Computed values

As2ZrO5 (Cmc21, orthorhombic) by DFT (PBEsol) -> lowest zone-centre optic mode frequency (negative when imaginary) 28.39 1/cm, mean electronic dielectric constant ε∞ 4.364, static refractive index n(0) averaged over directions 2.089